DFT results

monoclinic ordered Ge0.2Si0.8 [C2/m], substitutional Ga on the Ge site, on 1 of 6 sublattice sites | DFT-PBEsol | a-axis lattice constant: 6.717 Å | lattice parameter b: 3.881 Å | lattice parameter c: 15.91 Å | mean dopant-site bond length (CN = 4): 2.377 Å | relative change in volume per atom: 0.043 %